DFT (PBEsol) gives HfCu2Al (space group P63/mmc, no. 194) (remark: without LO-TO splitting) an ω_max(Γ) of 335 1/cm.
rVV10 gives HfSn4Se10 (space group P-3m1, no. 164) (remark: without LO-TO splitting) an ω_max(Γ) of 236 1/cm.
r2SCAN meta-GGA gives Zn2C (space group P63/mmc) (remark: without LO-TO splitting) an ω_max(Γ) of 450 1/cm.
r2SCAN meta-GGA predicts that NaLaRuH6 (space group F-43m, no. 216) (remark: without LO-TO splitting) has an ω_max(Γ) of 1830 1/cm.
PET-OMAD-S (machine-learned potential) predicts that Sc4YN5 (space group Immm, no. 71) (remark: without LO-TO splitting) has an ω_max(Γ) of 645 1/cm.
DFT-LDA gives tetrataenite (NiFe) (+1.5% equibiaxial strain in (110)) (remark: without LO-TO splitting) an ω_max(Γ) of 291 1/cm.
HSE06 hybrid DFT predicts that ordered Ba0.8Sr0.2Te (space group R-3m, no. 166) (uniaxial strain ∥ [0001]: +3.6%, transverse dimensions constant) (remark: without LO-TO splitting) has an ω_max(Γ) of 141 1/cm.
DFT-LDA gives GaAl2P3 (space group Immm, no. 71) (fixed GaAl2As3 cell) (remark: without LO-TO splitting) an ω_max(Γ) of 224 1/cm.